First-principles data

formula & symmetry & case & functional & remark & result \\
\hline
reconstructed clean m-HfO$_2$(001) surface, subsequently with O exchanged for 2 Br (0.9 per nm²) & - & recoil ejection of HfBr from the surface, kick along the outward normal to the group HfBr as a whole with ligands that it shared with its neighbours, which has 4 Hf-O and 1 Hf-Br bonds to the surface and whose Hf lies 1.93 Å below the highest atom, 1.06 nm² cell at 0 K, one trajectory after a recoil of 22.05 eV, the departing fragment being the kicked atoms with any ligands that hung on them, less any that have broken away & r²SCAN molecular dynamics & - & E$_{kin}$,n of the outgoing fragment at 14.1 fs 20.04 eV; E$_{kin}$,n of the outgoing fragment at 27.67 fs 17.23 eV; E$_{kin}$,n of the outgoing fragment at 41.62 fs 14.44 eV; E$_{kin}$,n of the outgoing fragment at 58.37 fs 11.43 eV; E$_{kin}$,n of the outgoing fragment at 74.09 fs 9.05 eV; E$_{kin}$,n of the outgoing fragment at 94.82 fs 7.20 eV \\
4H-SiC(0001) with H on all other sites & - & reaction Si2H6(g) → SiH3* + SiH3* (dissociative adsorption) at two neighbouring top atoms (bare Si and bare Si), 0.98 nm² cell & ωB97M-V//r²SCAN+rVV10 & not checked against measurements; its electronic state is in doubt & E(product) − E(separated reactants) -3.36 eV \\
interstitial H in amorphous In-Ge oxide (In:Ge = 5:1) & - & charge +1, as a hydroxyl whose O is bonded to In at 2.16 Å, In at 2.16 Å, In at 2.45 Å, with the next O 2.56 Å from H & r2SCAN & a learned potential made the glass; this method's wavenumbers just missed their lab check & ω(O-H), harmonic stretch 3757 cm⁻¹; d(O–H) 0.965 angstrom; Bader net charge on hydrogen 0.58 e \\
Al$_7$BN$_8$ & Cm, monoclinic & Er on the Al site, an ordered alloy, on the 4b site with 4 N neighbours at a mean 1.90 Å & r2SCAN & this charge state isn't settled & distance between Er and its nearest neighbor N in the +3 charge state 2.13 angstrom; displacement of Er from the lattice site in charge state +3 0.33 angstrom; distance between Er and its nearest neighbor N in the -2 charge state 2.16 angstrom; displacement of Er from the lattice site in charge state -2 0.17 angstrom \\
vacancy-compensated Ga-doped Pca2₁ Hf$_{0.5}$Zr$_{0.5}$O$_2$, Ga on 12.5% of cation sites and vacancies on 3.12% of O sites & - & (001) film at -2% biaxial strain, one quasi-random Hf14Zr14Ga4O62 cell, uniform polarization reversal through the tetragonal structure & r²SCAN+rVV10 & the tetragonal structure is distorted & mean anion displacement relative to the cations 0.477 angstrom; effective charge of an anion over its travel -2.01 e \\
cleavage of the Si–Sb bond between SiF$_3$ and SbH$_2$ by HF$_2$⁻ (aq), cluster model of antimony-doped Si & - & 3 further explicit waters, etchant at 1 mol/L, associative path & LC-ωPBE-D3(BJ)/SMD//B3LYP-D4 & this method missed its lab check & activation free energy at 25 °C (largest rise from the reactants or any earlier minimum) 31.9 kJ/mol; base-10 logarithm of the per-bond Eyring rate in s⁻¹ at 25 °C and an etchant concentration of 1 mol L⁻¹ 7.2 \\
divanadium nitride (V$_2$N) & P-31m, trigonal & Mg in solid solution, rich limits set by the pure elements or spontaneous vacancies, ignoring other compounds & RPBE on r²SCAN geometries & not checked against measurements & equilibrium activation energy for diffusion by the interstitial mechanism, relative to its most stable site (V-rich limit) 5.95 eV; equilibrium activation energy for diffusion by the interstitial mechanism, relative to its most stable site (N-rich limit) 7.22 eV \\
β-Ga2O3 & C2/m & C on O's site next to Zn on Ga's site, in its lowest form at each charge & r2SCAN & the pair may not be bound; its two charges lie on unlike sites or axes; not checked against measurements & trap level E$_t$ − E$_v$ (0/-) 2.23 eV; pressure coefficient of ε(0/-1) − E$_V$ 9 meV/GPa; ∂(E$_{CBM}$ − ε(0/-1))/∂P 36 meV/GPa \\
F⁻ attack on a Si(OH)$_2$F-OSi(OH)$_3$ cluster representing SiO$_2$ with Si–O bond rupture in aqueous medium & - & no further explicit waters, etchant at 1 mol/L, associative path & ωB97M-V/C-PCM//B3LYP-D4 & this method missed its lab check; with so few waters the barrier may be far off & activation free energy at 25 °C (largest rise from the reactants or any earlier minimum) 67.4 kJ/mol; base-10 logarithm of the per-bond Eyring rate in s⁻¹ at 25 °C and an etchant concentration of 1 mol L⁻¹ 1.0 \\
amorphous SiO2 with 2.1 OSiMe3 and 2.1 OH per nm² & - & Hf atom (bonded to 4 Cl, and to 2 O of the surface) of intact adsorbed HfCl4, coverage 0.69 per nm² & r²SCAN ΔSCF on r²SCAN+rVV10 geometries & not checked against measurements; one small patch, and a learned potential made the glass; the surface is metastable, as it has a lower form; less sure for a transition metal in a compound & ΔBE(Hf 4f7/2) vs. gas-phase HfCl$_4$ (reference Hf bonded to 4 Cl) -2.10 eV; Hf 4f7/2 initial-state shift vs. Hf bound to 4 Cl in HfCl$_4$(g) -1.24 eV; screening term in ΔE$_B$(Hf 4f7/2) relative to Hf bound to 4 Cl in HfCl$_4$(g) -0.86 eV \\
amorphous indium gallium oxide with an atomic In:Ga ratio of 1:1 & - & In atom (bonded to 6 O at 2.03 to 2.60 Å), defect-free, quenched sample 5 & r2SCAN & such values missed their lab check, which had only other elements; a learned potential made the glass & ¹¹⁵In C_Q 274 MHz; quadrupole asymmetry parameter η 0.79 \\
amorphous gallium zinc oxide with an atomic Ga:Zn ratio of 5:1 & - & O atom (bonded to 3 Ga at 1.83 to 1.94 Å), defect-free, quenched sample 5 & HSE06 on r²SCAN geometries & such values missed their lab check; a learned potential made the glass & ¹⁷O quadrupole coupling C_Q (eQV_zz/h) 5.13 MHz \\
diffusion of the interstitial O along the (131) twin boundary in C54 TiSi2 & - & with a the shortest axis and c the longest & RPBE & not checked against measurements & migration energy along [10-1] 1.31 eV; in-plane diffusion barrier normal to [10-1] 1.33 eV; minimum migration barrier over directions, relative to the bulk value 0.96 eV; migration barrier in the easiest direction minus the bulk's, plus the segregation energy -0.11 eV \\
amorphous Ta2O5 & - & reaction Ta-O + H2S → Ta-SH + H-O of one molecule with one Ta-O bond, at one 2.02 Å bond picked as typical, with the attacked Ta bonded to 6 O, and the leaving O to 2 Ta at an angle of 167° to the bond & r²SCAN on r²SCAN+rVV10 geometries & barely checked against measurements; a learned potential made the glass; other bonds change too; probably about 0.2 eV too low, to judge by coupled cluster on molecules; the search is unsure in glasses with a metal; includes the molecule's move from another atom, where it may react more easily; the attacked bond doesn't fully break & reaction barrier measured from the molecule's most stable state beside the bond 1.56 eV \\
the reaction H2O* → OH* + H* on Al-terminated Ni2Al3(10-11) & - & - & harmonic transition-state theory on optB88-vdW//rev-vdW-DF2 & the same calculation in rev-vdW-DF2 missed its lab check on barriers & log10(k$_f$/s⁻¹) at 200 °C 11.5; log10(k$_f$/s⁻¹) at 300 °C 11.6; log10(k$_f$/s⁻¹) at 400 °C 11.7; log10 of the backward rate constant in site⁻¹ s⁻¹ at 300 °C and unit coverages -3.0; log10 of the reactive sticking coefficient at 300 °C 0.0 \\
one adsorbed Ni atom on an Ag(100) substrate & - & - & transition-state theory on RPBE with r²SCAN+rVV10's prefactor & the same calculation in r2SCAN+rVV10 missed its lab check on barriers & hop frequency per pathway in the easiest direction at 25 °C 0.70 s⁻¹; hop frequency per pathway in the easiest direction at 100 °C 260 s⁻¹; hop frequency per pathway in the easiest direction at 250 °C 220000 s⁻¹; hop frequency per pathway in the easiest direction at 400 °C 9.3e+06 s⁻¹ \\